Task: estimate the DFT-PBE result for Zr6Fe7In16 (I4/mmm).
Answer: energy of formation 0.02 eV per atom

Q: What does rSCAN give for SCl$_{6}$ (Im$\bar{3}$m, #229) (remark: doubtful: it includes the strain energy of another functional's geometry)?
A: The energy of formation is 0.02 eV per atom.

Task: estimate the DFT-PBEsol result for ordered RuGe$_{0.25}$Si$_{0.75}$ (R3, #146).
Answer: energy of formation -0.60 eV per atom

Task: estimate the DFT-PBE result for Li8Se3O (Pm-3m).
Answer: energy of formation -1.31 eV per atom

Task: estimate the vdW-DF-C09 result for K2PbSnIBr5 (Pmmm) (remark: doubtful: it includes the strain energy of another functional's geometry).
Answer: energy of formation -1.44 eV per atom

Task: estimate the DFT-PBE result for ordered Ge$_{0.75}$Si$_{1.25}$C (P3m1, #156).
Answer: energy of formation 0.76 eV per atom

Task: estimate the DFT-PBEsol result for BaPb$_{3}$S$_{2}$Se$_{2}$ (R$\bar{3}$m, #166).
Answer: energy of formation -0.90 eV per atom

Q: What does DFT-PBEsol give for HfW2TiO8 (Pm)?
A: The energy of formation is -2.59 eV per atom.

Q: What does DFT (LDA) give for SbB5N6 (P-6m2) (remark: doubtful: it includes the strain energy of another functional's geometry)?
A: The energy of formation is 0.50 eV per atom.

Task: estimate the PET-MAD-S 1.6 (machine-learned potential) result for Sn2Pb5Si (P3m1).
Answer: energy of formation 0.24 eV per atom

Task: estimate the MACE-MPA-0 (machine-learned potential) result for Ti$_{12}$In$_{2}$GaSn (P$\bar{6}$m2, #187).
Answer: energy of formation -0.22 eV per atom

Task: estimate the RPBE result for a sheet of ordered CdSe$_{0.5}$Te$_{0.5}$.
Answer: energy of formation -0.34 eV per atom

Task: estimate the DFT-PBE result for ordered LaGa$_{0.5}$Al$_{0.5}$O$_{3}$ (P4/mbm, #127) (remark: doubtful: it includes the strain energy of another functional's geometry).
Answer: energy of formation -2.94 eV per atom

Q: What does DFT-PBE give for GeSi$_{2}$O$_{6}$ (C222, #21)?
A: The energy of formation is -2.35 eV per atom.

Task: estimate the MACE-MPA-0 (machine-learned potential) result for Zn$_{3}$WN$_{4}$ (Pmn2$_{1}$, #31).
Answer: energy of formation -0.29 eV per atom

Task: estimate the DFT (LDA) result for TaIrS$_{4}$ (P2/m, #10) (remark: doubtful: it includes the strain energy of another functional's geometry).
Answer: energy of formation -0.81 eV per atom

Q: What does DFT-PBEsol give for B$_{6}$Sb (R$\bar{3}$m, #166)?
A: The energy of formation is 0.03 eV per atom.

Q: What does PET-OMat-S (machine-learned potential) give for Na2Ca2AsSb (P4mm)?
A: The energy of formation is -0.71 eV per atom.

Task: estimate the DFT-PBE result for HfV3O8 (P2/m).
Answer: energy of formation -2.51 eV per atom

Q: What does MACE-MPA-0 (machine-learned potential) give for Fe$_{3}$Co$_{2}$Ni$_{2}$ (Cm, #8)?
A: The energy of formation is 0.02 eV per atom.

Task: estimate the PET-MAD-S 1.6+D3(BJ) (machine-learned potential) result for SbTaF$_{8}$ (Cmmm, #65).
Answer: energy of formation -2.90 eV per atom

Q: What does DFT-PBEsol give for Hf$_{3}$GeO$_{8}$ (P$\bar{4}$m2, #115)?
A: The energy of formation is -3.04 eV per atom.

Task: estimate the SevenNet-l3i5 (machine-learned potential) result for Ag$_{3}$Bi$_{2}$SbO$_{6}$ (P$\bar{3}$m1, #164).
Answer: energy of formation -0.62 eV per atom

Task: estimate the DFT-PBE result for PbSi$_{3}$C$_{2}$Ge$_{2}$ (Pm, #6).
Answer: energy of formation 0.26 eV per atom

Task: estimate the DFT (r2SCAN) result for Co2Ni2Ag (R-3m) (remark: doubtful: it includes the strain energy of another functional's geometry).
Answer: energy of formation 0.24 eV per atom

Task: estimate the DFT-PBE result for TiV$_{2}$NbO$_{8}$ (C2/m, #12).
Answer: energy of formation -2.60 eV per atom

Q: What does DFT-PBE give for Lu2NiSiS6 (P4/mmm) (remark: doubtful: it includes the strain energy of another functional's geometry)?
A: The energy of formation is -0.80 eV per atom.

Q: What does DFT-PBE give for La2HgSnO6 (R-3, no. 148)?
A: The energy of formation is -2.23 eV per atom.

Task: estimate the DFT-PBEsol result for InAlMgO$_{4}$ (R3m, #160) (remark: doubtful: it includes the strain energy of another functional's geometry).
Answer: energy of formation -2.50 eV per atom

Task: estimate the DFT (r2SCAN) result for KNa$_{4}$CuSb$_{2}$ (R$\bar{3}$m, #166) (remark: doubtful: it includes the strain energy of another functional's geometry).
Answer: energy of formation -0.47 eV per atom

Task: estimate the WC result for Pb$_{2}$AsTaO$_{6}$ (Pmm2, #25) (remark: doubtful: it includes the strain energy of another functional's geometry).
Answer: energy of formation -1.69 eV per atom

Q: What does DFT (LDA) give for SnPb$_{3}$Ge$_{4}$ (Pmm2, #25) (remark: doubtful: it includes the strain energy of another functional's geometry)?
A: The energy of formation is 0.23 eV per atom.